compound & symmetry & system & method & result \\
\hline
In2Al3PAs4 & I-4m2 & at 8 GPa & r2SCAN+D3(BJ) & softest optical mode frequency at q = 0 (negative if unstable) 42.77 cm-1; relative permittivity ε$_{r}$ (electronic contribution, averaged over directions) 8.751; long-wavelength refractive index n$_{∞}$ averaged over polarisation directions 2.958 \\
NiCuTe & F-43m & pressure: 5 GPa & SevenNet-l3i5 (machine-learned potential) & softest optical mode frequency at q = 0 (negative if unstable) 111.6 cm-1 \\
W$_{3}$Fe$_{5}$ & P4/mmm & pressure: 1.5 GPa & DFT (PBEsol) & softest optical mode frequency at q = 0 (negative if unstable) 82.64 cm-1 \\
Bi2O2S & P-3m1 & -1% biaxial strain in the (0001) plane & AM05 & softest optical mode frequency at q = 0 (negative if unstable) 71.91 cm-1 \\